Calculated properties

With r²SCAN+D4, we obtain for LaBiS2I2 (Pmm2) a total magnetic moment per atom of 0.00 μB per atom.

With DFT-PBEsol, we obtain for MAX-phase V2GaC a ρ(300 K) for 8 nm × 8 nm wire of 24.6 micro-ohm cm.

Calculations on Li2SeO4·H2O (P21) with DFT-r2SCAN yield a max. thickness-shear k² of 8.2 %.

Calculations on CsNbMoN4 (P31c) with DFT-r2SCAN yield a mean atomic volume of 21.2 Å^3/atom.

With DFT-r2SCAN, we obtain for calcium hexafluorozirconate (P42/m) a mean atomic volume of 12.8 Å^3/atom.

With r²SCAN+rVV10, we obtain for tetragonal barium tetrafluorostannate an electron density-of-states effective mass of 1.91 m0, an electron effective mass in the lightest direction of 0.45 m0, an effective electron mass mn* in the direction of largest mass of 18.97 m0, a splitting between the lowest and next conduction bands at the conduction band minimum of 0.00 eV, a valence-band DOS effective mass of 9.25 m0 and an effective hole mass mh* along the direction of smallest mass of 1.68 m0.

With r²SCAN+rVV10, we obtain for RaThTe4 (P21) a formation enthalpy of -1.44 eV atom⁻¹.

With DFT-r2SCAN, we obtain for CsGaO2 (Fd-3m) a high-frequency relative permittivity of 3.22, a lowest optical phonon frequency ω_opt(Γ) of -137 cm-1 and a frequency of the highest optical mode at the Γ point (LO–TO splitting included) of 898 cm-1.

With DFT-HSE06, we obtain for Na2SrCdSb2 (Pmc21) a calculated minimum direct energy gap of 0.77 eV.

With DFT-HSE06, we obtain for KVWO6 (Cc) a calculated minimum direct energy gap of 3.86 eV.

With DFT-r2SCAN, we obtain for sodium tetrafluoroaluminate (R-3m) a calculated minimum direct energy gap of 7.40 eV.

With r²SCAN+D4, we obtain for tungsten(VI) oxytetrabromide (I4) a mean atomic volume of 26.9 Å^3/atom.